{"compound": "Fe₂LaPbO₆", "space_group": "No. 44", "method": "r2SCAN+U", "formation energy [eV atom⁻¹]": -2.07}
{"compound": "Au₂AgNiBa₆", "space_group": "No. 146", "method": "r²SCAN", "formation energy [eV atom⁻¹]": -0.32}
{"compound": "Pd₃Rb₆Br₄Cl₈", "space_group": "No. 38", "method": "r2SCAN+rVV10", "formation energy [eV atom⁻¹]": -1.56}
{"compound": "Rb₂SnO₆H₆", "space_group": "No. 148", "method": "r²SCAN", "formation energy [eV atom⁻¹]": -1.44}
{"compound": "Y2Zn2Ga3", "space_group": "Cmcm", "method": "r²SCAN", "formation energy [eV atom⁻¹]": -0.64}
{"compound": "Pd₈V₂Zr", "space_group": "No. 12", "method": "r²SCAN", "formation energy [eV atom⁻¹]": -0.44}
{"compound": "GaIrNiHf", "space_group": "No. 216", "method": "r²SCAN", "formation energy [eV atom⁻¹]": -0.69}
{"compound": "Al₂ZnPtLa", "space_group": "No. 129", "method": "r²SCAN", "formation energy [eV atom⁻¹]": -0.88}
{"compound": "CrS₂O₈", "space_group": "No. 12", "method": "r2SCAN+U+rVV10", "formation energy [eV atom⁻¹]": -1.47}
{"compound": "skutterudite Pt₄BaGe₁₂", "method": "r²SCAN", "formation energy [eV atom⁻¹]": -0.37}
{"compound": "Rh₂Ba₆Se", "space_group": "No. 58", "method": "r²SCAN", "formation energy [eV atom⁻¹]": -0.63}
{"compound": "Ag₂ScY₂", "space_group": "No. 127", "method": "r²SCAN", "formation energy [eV atom⁻¹]": -0.20}